[r2SCAN+U] Bi2ScCrO6 (No. 14) (remark: without LO-TO splitting): maximum zone-center phonon frequency (no LO-TO splitting) = 646 cm^-1
[r2SCAN] ZrTi2Ga4 (I4/mmm) (remark: without LO-TO splitting): maximum zone-center phonon frequency (no LO-TO splitting) = 329 cm^-1
[r2SCAN] indium tellurate (No. 150) (remark: without LO-TO splitting): maximum zone-center phonon frequency (no LO-TO splitting) = 769 cm^-1
[r2SCAN] SmScSi (No. 139) (remark: without LO-TO splitting): maximum zone-center phonon frequency (no LO-TO splitting) = 269 cm^-1